Simulation summary

compound  space group  system  theory  remark  result
cubic Mn-Al compound Mn₂Al₃  #213  dilute Pd impurity  DFT-r2SCAN  it replaces Al; with a chemical potential of -0.16 eV for the replaced atom  heat of solution from its element -1.35 eV
Ti7TaC8  Fm-3m  dilute Si solute  DFT-r2SCAN  it replaces C; with a chemical potential of -1.02 eV for the replaced atom  heat of solution from its element 2.36 eV
Ca4Ni3C5  C2/m  dilute O solute on C's site  DFT-r2SCAN  with a chemical potential of -0.49 eV for the replaced atom  heat of solution from its element -2.97 eV
tetragonal yttrium nickel germanide (YNi₂Ge₂)  #139  dilute Bi impurity  DFT-r2SCAN  it replaces Ge; with a chemical potential of -0.95 eV for the replaced atom  heat of solution from its element 0.44 eV
orthorhombic titanium monosilicide  #63  dilute Ru impurity  DFT-r2SCAN  it replaces Ti; with a chemical potential of -1.52 eV for the replaced atom  heat of solution from its element -0.01 eV
alpha-Ti  P63/mmc  dilute S solute  DFT-r2SCAN  it replaces Ti  heat of solution from its element -1.17 eV; heat of solution at saturation 2.51 eV; change of volume -8.9 Å³ per solute atom; strongest binding with a neighbouring vacancy 0.77 eV
orthorhombic tantalum sulfide (Ta₃S₂)  #39  dilute Si impurity  DFT-r2SCAN  it replaces Ta; with a chemical potential of -0.21 eV for the replaced atom  heat of solution from its element -0.36 eV
hexagonal hafnium germanide (Hf₅Ge₃)  #193  dilute W impurity  DFT-r2SCAN  it replaces Hf; with a chemical potential of -0.51 eV for the replaced atom  heat of solution from its element 0.48 eV
face-centered tetragonal indium  -  dilute Ni impurity  DFT-r2SCAN  it replaces In  heat of solution from its element 0.97 eV; heat of solution at saturation 1.58 eV; change of volume -20.5 Å³ per solute atom
cubic Co-Mn-Al compound Co₂MnAl  #225  dilute Sn impurity  DFT-r2SCAN  it replaces Al; with a chemical potential of -1.0 eV for the replaced atom  heat of solution from its element 0.14 eV
WC-type molybdenum mononitride  -  dilute Co impurity  DFT-r2SCAN  it replaces Mo; with a chemical potential of 0.0 eV for the replaced atom  heat of solution from its element 0.49 eV
Ti2AlC MAX phase  P63/mmc  dilute Au solute  DFT-r2SCAN  it replaces Al; with a chemical potential of -0.83 eV for the replaced atom  heat of solution from its element -0.49 eV
tetragonal ruthenium aluminum boride (Ru₄Al₃B₂)  #123  dilute Si impurity  DFT-r2SCAN  it replaces Al; with a chemical potential of -1.45 eV for the replaced atom  heat of solution from its element -1.44 eV
CuAu-I-type MnIr  -  dilute Pt impurity  DFT-r2SCAN  it replaces Ir; with a chemical potential of -0.66 eV for the replaced atom  heat of solution from its element -0.96 eV
cubic scandium dodecaboride  -  dilute Te impurity  DFT-r2SCAN  it replaces Sc; with a chemical potential of -2.95 eV for the replaced atom  heat of solution from its element 5.50 eV
orthorhombic chromium nickel silicide (CrNiSi)  #62  dilute Ga impurity  DFT-r2SCAN  it replaces Si; with a chemical potential of -0.9 eV for the replaced atom  heat of solution from its element -0.14 eV
rock-salt manganese mononitride  #225  dilute N-site O  DFT-r2SCAN  with a chemical potential of -0.6 eV for the replaced atom  heat of solution from its element -2.96 eV
fct iron platinum  -  dilute Mg impurity  DFT-r2SCAN  it replaces Fe; with a chemical potential of -0.43 eV for the replaced atom  heat of solution from its element -1.30 eV
antiperovskite Sc₃InN  -  dilute P impurity  DFT-r2SCAN  it replaces N; with a chemical potential of -4.83 eV for the replaced atom  heat of solution from its element -2.39 eV
orthorhombic palladium monosilicide  -  dilute Co impurity  DFT-r2SCAN  it replaces Pd; with a chemical potential of -1.02 eV for the replaced atom  heat of solution from its element -0.69 eV
orthorhombic Nb₃B₃C  #63  dilute Cu impurity  DFT-r2SCAN  it replaces B; with a chemical potential of -0.56 eV for the replaced atom  heat of solution from its element 1.45 eV
tetragonal strontium rhodium germanide (SrRh₂Ge₂)  #139  dilute P impurity  DFT-r2SCAN  it replaces Ge; with a chemical potential of -1.63 eV for the replaced atom  heat of solution from its element -2.23 eV
rhombohedral platinum telluride (Pt₂Te₃)  #166  dilute Si impurity  r2SCAN+rVV10  it replaces Te; with a chemical potential of -0.52 eV for the replaced atom  heat of solution from its element -0.25 eV
monoclinic barium arsenide (BaAs₃)  #12  dilute Cr impurity  r2SCAN+rVV10  it replaces As; with a chemical potential of -0.2 eV for the replaced atom  heat of solution from its element 1.05 eV
La10Si8O3  P6/mmm  dilute Al solute  DFT-r2SCAN  it replaces Si; with a chemical potential of -1.13 eV for the replaced atom  heat of solution from its element -0.48 eV
hexagonal titanium monosulfide  #187  dilute Mn impurity  DFT-r2SCAN  it replaces Ti; with a chemical potential of -1.56 eV for the replaced atom  heat of solution from its element 0.50 eV
mitrofanovite Pt3Te4  R-3m  dilute Si solute  r2SCAN+rVV10  it replaces Te; with a chemical potential of -0.65 eV for the replaced atom  heat of solution from its element -0.41 eV
tetragonal yttrium silver silicide (YAg₂Si₂)  #139  dilute Mn impurity  DFT-r2SCAN  it replaces Ag; with a chemical potential of -0.08 eV for the replaced atom  heat of solution from its element -0.39 eV
MoRu7  P-6m2  dilute Ba solute  DFT-r2SCAN  it replaces Mo; with a chemical potential of -0.29 eV for the replaced atom  heat of solution from its element 5.49 eV
δ-tantalum nitride  #225  dilute Ni impurity  DFT-r2SCAN  it replaces Ta; with a chemical potential of -0.6 eV for the replaced atom  heat of solution from its element 0.60 eV
CuAu-I-type platinum manganese  -  dilute V impurity  DFT-r2SCAN  it replaces Mn; with a chemical potential of -1.23 eV for the replaced atom  heat of solution from its element -0.92 eV
tetragonal Sr₂CoScAsO₃  #129  dilute La impurity  DFT-r2SCAN  it replaces Sr; with a chemical potential of -2.55 eV for the replaced atom  heat of solution from its element -3.54 eV